DFT results

WRuPd (Cmcm) by r2SCAN → average volume per atom 15 Å3/atom
tetragonal YNiRh₂B (P4/mmm, No. 123) by r2SCAN → mean interband ε″ (800–2500 nm) 23
tetragonal CaPd₂P₂ (P4/mmm, No. 123) by r2SCAN → formation energy from the elements -0.9 eV atom⁻¹
orthorhombic MgIrSi₂ (Cmcm, No. 63) by r2SCAN → imaginary dielectric function ε2 (interband only) at 0.5 eV 22, imaginary dielectric function ε2 (interband only) at 0.75 eV 28, imaginary dielectric function ε2 (interband only) at 1 eV 21, imaginary dielectric function ε2 (interband only) at 1.25 eV 14, imaginary dielectric function ε2 (interband only) at 1.5 eV 11, imaginary dielectric function ε2 (interband only) at 2 eV 11
hexagonal Zr₄W₃ (P6/mmm, No. 191) by r2SCAN → PDOS(EF) of zirconium 4d orbitals per eV per atom of Zr 0.83, PDOS(EF) of tungsten 5d orbitals per eV per atom of W 0.55
hexagonal FrMnCl₃ (P6₃/mmc, No. 194) by r2SCAN+U+rVV10 → spacing between the uppermost valence band and the next one of like spin 0.00 eV
rhombohedral BaCu₃ (R3̄m, No. 166) by r2SCAN → density of electronic states at εF 0.41 per eV per atom
tetragonal Ca₂Pt₄Zn₃Ga (P4̄m2, No. 115) by r2SCAN → imaginary dielectric function ε2 (interband only) at 0.5 eV 60, imaginary dielectric function ε2 (interband only) at 0.75 eV 45, imaginary dielectric function ε2 (interband only) at 1 eV 43, imaginary dielectric function ε2 (interband only) at 1.25 eV 35, imaginary dielectric function ε2 (interband only) at 1.5 eV 27, imaginary dielectric function ε2 (interband only) at 2 eV 17
FrLi2Bi (Pmmn) by r2SCAN+rVV10 → energy spacing of the two uppermost valence bands 0.21 eV
tetragonal La₂Pd₄AgSi₃ (P4̄m2, No. 115) by r2SCAN → maximum ρλ over the transport axes 23.7 ×10⁻¹⁶ Ω m²
tetragonal La₅ZnGe₂ (I4/mcm, No. 140) by r2SCAN → average Bader charge of La 1.00 e, average Bader charge of Zn -1.73 e, average Bader charge of Ge -1.63 e
triclinic C₂H₆N₈O₅ (P1̄, No. 2) by r2SCAN+rVV10 shifted to the HSE06 gap → refractive index n at 29° from [010] (λ = 589 nm) 1.66, n(589 nm) at 19° from the a axis 1.78, RI at 589 nm (24° from the c axis) 1.90
ZrCo4Al (F-43m) by r2SCAN → closest Co–Co contact distance 2.40 Å, minimum Co–Al interatomic distance 2.81 Å, minimum Zr–Co interatomic distance 2.81 Å
C7H12N2O2 (P-1) by r2SCAN+rVV10 → 45 component of the elastic stiffness tensor in Voigt notation -3.2 GPa, 46 component of the elastic stiffness tensor in Voigt notation -2.8 GPa, 56 component of the elastic stiffness tensor in Voigt notation 4.3 GPa
monoclinic Rb₂NaPuBr₆ (P2₁/c, No. 14) by r2SCAN+rVV10 → 46 component of the elastic stiffness tensor in Voigt notation -0.1 GPa
Ba2GeSe2S2 (P21/m) by r2SCAN+rVV10 → convex hull distance ΔE_hull 36 meV/atom, energy of cohesion 4.52 eV atom⁻¹, theoretical density 4.69 g/cc
C28H36N2O4S2 (P-1) by HSE06 → calculated minimum direct band gap 2.98 eV, bandgap calculated with spin–orbit coupling (SOC) 2.81 eV
monoclinic Nb₆FeRu₅ (C2/m, No. 12) by r2SCAN → average Bader charge of Nb 1.06 e, average Bader charge of Fe -0.52 e, average Bader charge of Ru -1.17 e
trigonal Cs₂NaGaCl₆ (P3̄m1, No. 164) by r2SCAN+rVV10 → Cs 5p PDOS per atom integrated over occupied states 6.0, centre of gravity of the occupied Cs 5p states with respect to the top of the valence band -5.90 eV, Ga 4s PDOS per atom integrated over occupied states 0.9, centre of gravity of the occupied Ga 4s states with respect to the top of the valence band -6.60 eV, Ga 4p PDOS per atom integrated over occupied states 1.6, Cl 3p PDOS per atom integrated over occupied states 5.6
orthorhombic RbHgSnTe₃ (Cmcm, No. 63) by r2SCAN+rVV10 → average volume per atom 34 Å3/atom
cubic Hf₃Ni₃Bi₄ (I4̄3d, No. 220) by r2SCAN → electric field gradient (EFG) Vzz at hafnium nuclei 8.89 ×10²¹ V/m², ηQ(Hf) 0.00, modulus of the hafnium nuclear quadrupole coupling e²Qq/h 724 MHz, highest NQR transition frequency for Hf 155 MHz, electric field gradient (EFG) Vzz at nickel nuclei 1.61 ×10²¹ V/m², ηQ(Ni) 0.00
tetragonal Y₂Co₄Si₃P (P4mm, No. 99) by r2SCAN → average volume per atom 14 Å3/atom
filled skutterudite LaCo₄P₁₂ by r2SCAN (remark: metallic, and in good metals electrons carry most of the heat) → K/μ 1.43, longitudinal elastic wave velocity (vl) 7.54 km s⁻¹, transverse acoustic velocity 4.54 km s⁻¹, average speed of sound 5.02 km s⁻¹, Debye temp. 621 K, minimum lattice contribution to the thermal conductivity 1.6 W m-1 K-1
tetragonal Ba₂SrBiN (P4/mmm, No. 123) by HSE06 → calculated minimum direct band gap 0.24 eV, bandgap calculated with spin–orbit coupling (SOC) 0.00 eV
monoclinic Na₃Np₂VSe₆ (C2/m, No. 12) by r2SCAN → magnetization M 0.8 μB per atom
orthorhombic ScTeI (Pmmn, No. 59) by r2SCAN+rVV10 → electric field gradient (EFG) Vzz at iodine nuclei -18.2 ×10²¹ V/m², ηQ(I) 0.19, modulus of the iodine nuclear quadrupole coupling e²Qq/h 302 MHz, highest NQR transition frequency for I 89.9 MHz
orthorhombic ZnNiRhO₄ (Imma, No. 74) by r2SCAN+U → formation energy from the elements -1.3 eV atom⁻¹
monoclinic AgHg₂Br₅ (Cm, No. 8) by HSE06 → calculated Eg 1.9 eV
rhombohedral BaSr₂(AsO₄)₂ (R3̄m, No. 166) by r2SCAN → K/μ 2.07, longitudinal elastic wave velocity (vl) 5.23 km s⁻¹, transverse acoustic velocity 2.83 km s⁻¹, average speed of sound 3.16 km s⁻¹, Debye temp. 387 K, minimum lattice contribution to the thermal conductivity 1.0 W m-1 K-1
tetragonal ordered PdIn₀.₇₅Ga₀.₂₅ (P4/mmm, No. 123) by r2SCAN → avg. Bader vol. (Pd) 18.1 Å^3, avg. Bader vol. (In) 16.3 Å^3, avg. Bader vol. (Ga) 12.5 Å^3
orthorhombic Ni₅Pt₃ (Cmmm, No. 65) by r2SCAN → PDOS(EF) of nickel 3d orbitals per eV per atom of Ni 1.50, PDOS(EF) of platinum 5d orbitals per eV per atom of Pt 0.57
triclinic Ac₄Ni₃FeO₁₂ (P1̄, No. 2) by r2SCAN+U → N(EF) including spin-orbit coupling 0.12 per eV per atom